Computed values

According to r2SCAN+rVV10, monoclinic TlBaTaS4 (thallium barium tantalum sulfide) (P2_1/m) has a main component Vzz of the EFG tensor at Tl of 2.59 ×10²¹ V/m², an electric field gradient asymmetry η at the thallium nucleus of 0.54, a main component Vzz of the EFG tensor at Ba of 4.88 ×10²¹ V/m², an electric field gradient asymmetry η at the barium nucleus of 0.92, a magnitude of the Ba quadrupole coupling constant of 27.8 MHz and a highest zero-field quadrupole resonance frequency of the Ba nuclei of 15.8 MHz.
According to r²SCAN, ScZr2NbO (P4/mmm) has a main component Vzz of the EFG tensor at O of -2.19 ×10²¹ V/m², an electric field gradient asymmetry η at the oxygen nucleus of 0.00, a magnitude of the O quadrupole coupling constant of 1.36 MHz and a highest zero-field quadrupole resonance frequency of the O nuclei of 0.407 MHz.
According to r2SCAN+U, cubic Cs2UI6 (cesium uranium iodide) (Fm-3m) has a main component Vzz of the EFG tensor at Cs of 0.33 ×10²¹ V/m², an electric field gradient asymmetry η at the cesium nucleus of 0.00, a magnitude of the Cs quadrupole coupling constant of 0.027 MHz, a highest zero-field quadrupole resonance frequency of the Cs nuclei of 0.006 MHz, a main component Vzz of the EFG tensor at I of 10.5 ×10²¹ V/m² and an electric field gradient asymmetry η at the iodine nucleus of 0.12.
According to r2SCAN+U, LaTiSi2O7 (C2) has a main component Vzz of the EFG tensor at La of -22.9 ×10²¹ V/m², an electric field gradient asymmetry η at the lanthanum nucleus of 0.94, a magnitude of the La quadrupole coupling constant of 114 MHz, a highest zero-field quadrupole resonance frequency of the La nuclei of 22.1 MHz, a main component Vzz of the EFG tensor at Ti of 3.49 ×10²¹ V/m² and an electric field gradient asymmetry η at the titanium nucleus of 0.14.
At the r²SCAN level, LiAg4F5 (I4) shows a main component Vzz of the EFG tensor at Li of 0.102 ×10²¹ V/m², an electric field gradient asymmetry η at the lithium nucleus of 0.00, a magnitude of the Li quadrupole coupling constant of 0.098 MHz, a highest zero-field quadrupole resonance frequency of the Li nuclei of 0.049 MHz, a main component Vzz of the EFG tensor at Ag of -3.71 ×10²¹ V/m² and an electric field gradient asymmetry η at the silver nucleus of 0.24.
According to r2SCAN+U, aeschynite-type YCrWO6 has a main component Vzz of the EFG tensor at W of -14.3 ×10²¹ V/m² and an electric field gradient asymmetry η at the tungsten nucleus of 0.58.
At the r²SCAN level, orthorhombic AgZr6N4 (silver zirconium nitride) (Cmcm) shows a main component Vzz of the EFG tensor at Ag of 7.57 ×10²¹ V/m² and an electric field gradient asymmetry η at the silver nucleus of 0.32.
According to r2SCAN+rVV10, trigonal ZnPuCl6 (zinc plutonium chloride) (P-31m) has a main component Vzz of the EFG tensor at Zn of -0.48 ×10²¹ V/m², an electric field gradient asymmetry η at the zinc nucleus of 0.00, a magnitude of the Zn quadrupole coupling constant of 1.41 MHz, a highest zero-field quadrupole resonance frequency of the Zn nuclei of 0.422 MHz, a main component Vzz of the EFG tensor at Cl of -8.55 ×10²¹ V/m² and an electric field gradient asymmetry η at the chlorine nucleus of 0.71.
At the r2SCAN+U+rVV10 level, tetragonal Pb2Cu(OH)4Cl2 (P4mm) shows a main component Vzz of the EFG tensor at Pb of -11.3 ×10²¹ V/m², an electric field gradient asymmetry η at the lead nucleus of 0.39, a main component Vzz of the EFG tensor at Cu of -15.8 ×10²¹ V/m², an electric field gradient asymmetry η at the copper nucleus of 0.00, a magnitude of the Cu quadrupole coupling constant of 84.2 MHz and a highest zero-field quadrupole resonance frequency of the Cu nuclei of 42.1 MHz.
According to r²SCAN, triclinic CuNbO3F (P-1) has a main component Vzz of the EFG tensor at Cu of -12.1 ×10²¹ V/m², an electric field gradient asymmetry η at the copper nucleus of 0.13, a magnitude of the Cu quadrupole coupling constant of 64.2 MHz, a highest zero-field quadrupole resonance frequency of the Cu nuclei of 32.2 MHz, a main component Vzz of the EFG tensor at Nb of 6.08 ×10²¹ V/m² and an electric field gradient asymmetry η at the niobium nucleus of 0.08.
According to r2SCAN+rVV10, monoclinic C8H20Cl4MoO2 (P2_1/c) has a main component Vzz of the EFG tensor at Mo of -14.5 ×10²¹ V/m², an electric field gradient asymmetry η at the molybdenum nucleus of 0.46, a magnitude of the Mo quadrupole coupling constant of 7.72 MHz, a highest zero-field quadrupole resonance frequency of the Mo nuclei of 2.23 MHz, a main component Vzz of the EFG tensor at O of -16.7 ×10²¹ V/m² and an electric field gradient asymmetry η at the oxygen nucleus of 0.61.
At the r2SCAN+rVV10 level, hexagonal BaAgP (barium silver phosphide) (P6_3/mmc) shows a main component Vzz of the EFG tensor at Ba of -3.39 ×10²¹ V/m², an electric field gradient asymmetry η at the barium nucleus of 0.00, a magnitude of the Ba quadrupole coupling constant of 19.4 MHz, a highest zero-field quadrupole resonance frequency of the Ba nuclei of 9.68 MHz, a main component Vzz of the EFG tensor at Ag of 23.5 ×10²¹ V/m² and an electric field gradient asymmetry η at the silver nucleus of 0.00.
According to r2SCAN+rVV10, monoclinic BiInS2 (bismuth indium sulfide) (P2) has a main component Vzz of the EFG tensor at Bi of 85.5 ×10²¹ V/m², an electric field gradient asymmetry η at the bismuth nucleus of 0.20, a magnitude of the Bi quadrupole coupling constant of 873 MHz and a highest zero-field quadrupole resonance frequency of the Bi nuclei of 145 MHz.
According to r2SCAN+rVV10, triclinic MgAl2Te3Se (P1) has a main component Vzz of the EFG tensor at Mg of 0.46 ×10²¹ V/m², an electric field gradient asymmetry η at the magnesium nucleus of 0.83, a magnitude of the Mg quadrupole coupling constant of 2.21 MHz, a highest zero-field quadrupole resonance frequency of the Mg nuclei of 0.601 MHz, a main component Vzz of the EFG tensor at Se of -15.1 ×10²¹ V/m² and an electric field gradient asymmetry η at the selenium nucleus of 0.78.
According to r2SCAN+U, Mg6FeVO8 (Cmmm) has a main component Vzz of the EFG tensor at Fe of 20.1 ×10²¹ V/m², an electric field gradient asymmetry η at the iron nucleus of 0.06, a main component Vzz of the EFG tensor at V of 0.027 ×10²¹ V/m², an electric field gradient asymmetry η at the vanadium nucleus of 0.62, a magnitude of the V quadrupole coupling constant of 0.034 MHz and a highest zero-field quadrupole resonance frequency of the V nuclei of 0.007 MHz.
At the r²SCAN level, tetragonal Sr2Pt4GeSi3 (P-4m2) shows a main component Vzz of the EFG tensor at Sr of 2.20 ×10²¹ V/m², an electric field gradient asymmetry η at the strontium nucleus of 0.20, a magnitude of the Sr quadrupole coupling constant of 16.3 MHz, a highest zero-field quadrupole resonance frequency of the Sr nuclei of 2.70 MHz, a main component Vzz of the EFG tensor at Ge of -8.57 ×10²¹ V/m² and an electric field gradient asymmetry η at the germanium nucleus of 0.00.
At the r²SCAN level, rhombohedral Sr6YSc(BO3)6 (R-3) shows a main component Vzz of the EFG tensor at Sc of 1.71 ×10²¹ V/m², an electric field gradient asymmetry η at the scandium nucleus of 0.00, a magnitude of the Sc quadrupole coupling constant of 9.11 MHz, a highest zero-field quadrupole resonance frequency of the Sc nuclei of 1.95 MHz, a main component Vzz of the EFG tensor at B of 2.68 ×10²¹ V/m² and an electric field gradient asymmetry η at the boron nucleus of 0.19.
At the r2SCAN+rVV10 level, BaLaSb2S6 (P21/c) shows a main component Vzz of the EFG tensor at Ba of 8.18 ×10²¹ V/m², an electric field gradient asymmetry η at the barium nucleus of 0.49, a magnitude of the Ba quadrupole coupling constant of 46.7 MHz, a highest zero-field quadrupole resonance frequency of the Ba nuclei of 24.3 MHz, a main component Vzz of the EFG tensor at La of -6.81 ×10²¹ V/m² and an electric field gradient asymmetry η at the lanthanum nucleus of 0.76.
At the r²SCAN level, rhombohedral Ca3Cu7Al2 intermetallic (R-3m) shows a main component Vzz of the EFG tensor at Al of -1.47 ×10²¹ V/m², an electric field gradient asymmetry η at the aluminum nucleus of 0.00, a magnitude of the Al quadrupole coupling constant of 5.21 MHz and a highest zero-field quadrupole resonance frequency of the Al nuclei of 1.56 MHz.
According to r²SCAN, monoclinic ScPt2Ga2 intermetallic (P2_1/m) has a main component Vzz of the EFG tensor at Sc of 5.92 ×10²¹ V/m², an electric field gradient asymmetry η at the scandium nucleus of 0.04, a magnitude of the Sc quadrupole coupling constant of 31.5 MHz and a highest zero-field quadrupole resonance frequency of the Sc nuclei of 6.74 MHz.
According to r2SCAN+rVV10, monoclinic Cs2YPaS4 (cesium yttrium protactinium sulfide) (P2/m) has a main component Vzz of the EFG tensor at Y of 1.97 ×10²¹ V/m² and an electric field gradient asymmetry η at the yttrium nucleus of 0.16.
At the r²SCAN level, tetragonal Sr2Pt3InSn4 intermetallic (P-4m2) shows a main component Vzz of the EFG tensor at Sr of 2.69 ×10²¹ V/m², an electric field gradient asymmetry η at the strontium nucleus of 0.51, a magnitude of the Sr quadrupole coupling constant of 19.9 MHz, a highest zero-field quadrupole resonance frequency of the Sr nuclei of 3.24 MHz, a main component Vzz of the EFG tensor at In of -9.35 ×10²¹ V/m² and an electric field gradient asymmetry η at the indium nucleus of 0.00.
According to r²SCAN, hexagonal Sc6RuIn2 intermetallic (P-62m) has a main component Vzz of the EFG tensor at Ru of 11.2 ×10²¹ V/m², an electric field gradient asymmetry η at the ruthenium nucleus of 0.00, a magnitude of the Ru quadrupole coupling constant of 125 MHz, a highest zero-field quadrupole resonance frequency of the Ru nuclei of 37.4 MHz, a main component Vzz of the EFG tensor at In of 18.1 ×10²¹ V/m² and an electric field gradient asymmetry η at the indium nucleus of 0.00.
According to r²SCAN, HfPdIn (P-62m) has a main component Vzz of the EFG tensor at Hf of 8.18 ×10²¹ V/m², an electric field gradient asymmetry η at the hafnium nucleus of 0.04, a magnitude of the Hf quadrupole coupling constant of 666 MHz, a highest zero-field quadrupole resonance frequency of the Hf nuclei of 143 MHz, a main component Vzz of the EFG tensor at In of 5.93 ×10²¹ V/m² and an electric field gradient asymmetry η at the indium nucleus of 0.65.